formula; space group; system; method; remark; quadrupolar coupling constant of ⁹¹Zr [MHz]; asymmetry parameter η; spin density integrated over the atom's Voronoi cell [electrons]; s-orbital spin population in the atom's PAW sphere [electrons]; l = 1 component of the spin population in the atom's PAW sphere [electrons]; Nd↑ − Nd↓ in the atom's PAW sphere [electrons]
monoclinic zirconia; P2₁/c; Ga dopant on a Zr site neighboring a Hf dopant on a Zr site (Ga_Zr–Hf_Zr), charge 0, spin 1/2, about C1 symmetry, nucleus: Zr with 7 O at 2.05 to 2.29 Å, 2.29 Å from the atom with the most spin; HSE06; a lower, rearranged state exists; -35.4; 0.32; -0.012; -0.002; -0.001; -0.009